Calculated properties

QSGW with the vertex run on LiBaPdAlS₄ (I4̄) finished: QP energy gap at the vertex-corrected QSGW level = 1.90 eV, minimum direct band gap from QSGW with vertex corrections = 1.90 eV
QSGW with the vertex run on 2H-silicon carbide (P6₃mc) finished: QP energy gap at the vertex-corrected QSGW level = 3.70 eV, minimum direct band gap from QSGW with vertex corrections = 5.51 eV [experimental value: band gap 3.3 eV (2H, 298 K, indirect, approximate); SiC (cubic, F-43m): smallest direct gap 6.0 eV (300 K)]